DFT results

VPb2I6 [C2/m] / rVV10 / largest local spin magnetic moment μ_spin: 2.763 Bohr magnetons
GaAlN2 [Pmmn], -2% biaxial strain in the (100) plane / PET-OMat-S+D3(BJ) (machine-learned potential) / average volume per atom: 8.6 Å^3/atom
Y3InN [Pm-3m] / rMS-RPBEl / electronic density of states near the Fermi level (within about 0.4 eV): 0.379 states/eV per atom
Ga2In2BN5 [Imm2] / TASK / hole eff. mass (directional harmonic avg.): 0.377 m_e
Pb4MgSe2Te3 [R3m, #160] / MACE-MPA-0 (machine-learned potential) (remark: without LO-TO splitting) / highest-frequency Γ mode without LO–TO splitting: 204 1/cm
Ga3Al4P3As4 [R3m, #160] / r²SCAN / E_form: -0.59 eV per atom
Rb5NaSOTe [P4mm, #99] / r²SCAN (remark: doubtful) / hole eff. mass (directional harmonic avg.): 2.139 m_e
Cs2Li2Cd2Te3Se [C2, #5] / PBEsol / average volume per atom: 31.4 Å^3/atom